At the DFT-r2SCAN level, LaAuO [P4/nmm] shows a calculated E_g^dir of 1.00 eV and a calculated SOC-corrected band gap of 0.45 eV.